Simulation summary

Ag3VSe3S (R3m, no. 160) by r2SCAN and r2SCAN+rVV10 -> static dielectric constant 6.7
SrMgCr(PO4)2 (P-1) by r2SCAN+U and HSE06 -> static dielectric constant 9.4
YCrWO6 (Pna2_1, no. 33) by r2SCAN+U and HSE06 -> static dielectric constant 17.4
monoclinic Y2O3 (C2/m, no. 12) by DFT (r2SCAN) -> static dielectric constant 20.6; vs experimental value: Y2O3 (Ia-3): static permittivity = 15 (approximate value)
MgAl2Se4 (I-42m, no. 121) by r2SCAN and r2SCAN+rVV10 -> static dielectric constant 7.4
YSc3(BO3)4 (P-1) by DFT (r2SCAN) -> static dielectric constant 13.8
ZnAl2Te2Se2 (P1, no. 1) by r2SCAN and r2SCAN+rVV10 -> static dielectric constant 9.1
RbBSe3 (P2_1/c, no. 14) by r2SCAN and r2SCAN+rVV10 -> static dielectric constant 7.4
alpha-VTeO4 by r2SCAN+U+rVV10 and HSE06 -> static dielectric constant 11.8
Ag2BeGeS4 (I-4) by DFT (r2SCAN) -> static dielectric constant 9.1
Cs2WSe4 (Pnma, no. 62) by r2SCAN and r2SCAN+rVV10 -> static dielectric constant 6.8
Ho2Be2SiO7 (P-421m) by DFT (r2SCAN) -> static dielectric constant 10.7